Ra2YTaO6 (space group Fm-3m); r2SCAN; computed min. direct gap 4.06 eV
RbAuS (space group Cmcm); HSE06; net magnetization 0.00 μB per atom